1. low-cristobalite SiO$_2$ (101) facet terminated by single silanols at 4.9/nm², surface O atom (bonded to Si, and to Si of the adsorbate; level with the adsorbate-free surface's top heavy atom) beside the adsorbed product of the step O-SiH(NMe2)2* + H → O-SiH(NMe2)(NMeCH2)* + H2 (earlier: SiH(NMe2)3 binds at O-H and loses NMe2 as HNMe2), 0.61 nm⁻² coverage: r2SCAN+rVV10 (remark: the product may have lower forms) r(O-Si) 1.61 Å, surface–adsorbate O–Si bond length 1.64 Å